DFT results

* TaMo2WN4 [Amm2, no. 38]: SCAN (remark: doubtful: it includes the strain energy of another functional's geometry) enthalpy of mixing ΔH_mix from the P-6m2 end members Mo3WN4 and Ta3WN4 -8.355 meV atom⁻¹